Simulation summary

We ran DFT (PBE) on Li$_{2}$Zn$_{2}$GaSb (Pm, no. 6) (biaxially strained by -3.6% in the (001) plane) and found that its longest distance from Zn to its first shell of neighbours is 2.917 Å and its strain normal to the (001) plane is 1.146 %.

We ran LDA (VWN) on Rb2CsScF6 (rubidium cesium scandium fluoride) (I4/m) and found that its computed smallest direct gap is 6.000 eV.

When CuIn$_{2}$Sn$_{2}$ (C2/c, no. 15) (biaxially strained by +0.5% in the (100) plane) is calculated with SevenNet-l3i5 (machine-learned potential), the energy relative to the unstrained cell is 0.163 meV/atom and the mean in-plane stress, positive in tension is 0.213 GPa.

We ran DFT (PBEsol) on HgInSnO4 (Pmc21) and found that its density of states within about 0.4 eV of the Fermi level is 0.138 states/eV per atom.

We ran DFT (PBE) on a two-dimensional structure of GeSc$_{2}$Se$_{2}$Te$_{2}$ (remark: doubtful) and found that its work function is 5.07 eV.

When FePt$_{2}$Mn (Pmmm, no. 47) is calculated with DFT (PBE) (remark: not the ground state), the density of states within about 0.2 eV of the Fermi level is 0.925 states/eV per atom, the mean Fermi velocity is 3.448 10⁵ m/s, the spin polarisation near the Fermi level is -20.72 % and the largest spin moment on one atom is 3.476 μB.

When WMoTe4 (P21/m) (-3.6% uniaxial strain along [010]) is calculated with r²SCAN+D3(BJ), the computed band gap is 0.00 eV.

We ran DFT (PBE) on intermetallic DyCo12Ga (Fm-3c) and found that its lattice constant a is 11.22 Å.